| crystal | space group | method | volume [Å3/atom] |
|---|---|---|---|
| Li6BeSiN4 | I-4 | r²SCAN | 7.9 |